Calculated properties

LDA run on Al,Ge-codoped polar orthorhombic (Pca2_1) Hf0.5Zr0.5O2 with Al on 12.5% and Ge on 6.25% of the cation sites and compensating vacancies on 3.12% of the O sites, stress-free, Hf13Zr13Al4Ge2O62 SQS supercell, one configuration (remark: not checked against measurements; the cell is held, and may deform if free) finished: mean optical permittivity = 5.01
HSE06 run on HfO2 with the monoclinic P21/c structure, N incorporated on 9.38% of anion sites, O-site vacancies (4.69%) providing charge compensation, σ = 0, Hf32O55N6 supercell (remark: not checked against measurements) finished: mean optical permittivity = 4.48
r2SCAN+rVV10 run on t-phase Hf0.5Zr0.5O2 (space group P42/nmc) with 12.5 cation% Si, stress-free, Hf14Zr14Si4O64 SQS supercell, one configuration (remark: not checked against measurements; the tetragonal cell is distorted, and is tetragonal only on average; the cell is held, and may deform if free) finished: mean optical permittivity = 4.68
r2SCAN run on Dy-doped polar orthorhombic Hf0.5Zr0.5O2 (Pca2₁) with Dy on 12.5% of cation sites and charge-compensating vacancies on 3.12% of O sites, stress-free, Hf14Zr14Dy4O62 SQS supercell, one configuration (remark: not checked against measurements) finished: mean optical permittivity = 4.72